HSE06 + one-dimensional multiphonon theory run on diamond cubic Si [Fd-3m], interstitial F next to interstitial O, net spin 1 μB at charge 0 and 0 μB at charge -1, in a metastable form at charge 0 (remark: one charge is never the lowest (negative U); such values missed their lab check badly, and real capture can be far faster) finished: σn(T = 300 K) for direct multiphonon capture of an electron at a defect of charge 0 = 4.2e-16 cm², σn(T = 150 K) for direct multiphonon capture of an electron at a defect of charge 0 = 1.3e-16 cm², σn(T = 450 K) for direct multiphonon capture of an electron at a defect of charge 0 = 8.5e-16 cm², direct multiphonon rate coefficient for electron capture at T = 300 K into the defect with initial charge q = 0 = 8.7e-09 cm³/s, Eσ for electron capture near 300 K, initial charge state q = 0 = 0.05 eV
HSE06 + one-dimensional multiphonon theory run on monoclinic HfO2 [P21/c], vacancy of O next to a vacancy of O, on the O site with 4 Hf neighbours at a mean 2.20 Å and the O site with 4 Hf neighbours at a mean 2.20 Å, net spin 1 μB at charge -1 and 0 μB at charge -2 (remark: the spin is unsure; other routes probably dominate; such values missed their lab check badly, and real capture can be far faster) finished: σn(T = 300 K) for direct multiphonon capture of an electron at a defect of charge -1 = 8.5e-20 cm², σn(T = 150 K) for direct multiphonon capture of an electron at a defect of charge -1 = 2.4e-20 cm², σn(T = 450 K) for direct multiphonon capture of an electron at a defect of charge -1 = 1.4e-19 cm², direct multiphonon rate coefficient for electron capture at T = 300 K into the defect with initial charge q = -1 = 8e-13 cm³/s, Eσ for electron capture near 300 K, initial charge state q = -1 = 0.04 eV
HISS + one-dimensional multiphonon theory with HSE06 coupling run on wurtzite ZnO [P63mc], Cu on Zn's site, net spin 2 μB at charge +1 and 1 μB at charge 0 (remark: such values missed their lab check badly, and real capture can be far faster) finished: σp(T = 300 K) for direct multiphonon capture of a hole at a defect of charge 0 = 5.2e-16 cm²
DD-r2SCAN + one-dimensional multiphonon theory with HSE06 coupling run on c-indium oxide, N_O–V_In complex, In site, CN = 6 (O), d_avg = 2.19 Å, M = 1 μB (q = +3), 0 μB (q = +2) (remark: it has rearranged away from the named sites; one charge is never the lowest (negative U); the same atoms are lower as another defect; other routes probably dominate; such values missed their lab check badly, and real capture can be far faster) finished: σn(T = 300 K) for direct multiphonon capture of an electron at a defect of charge +3 = 2.4e-19 cm²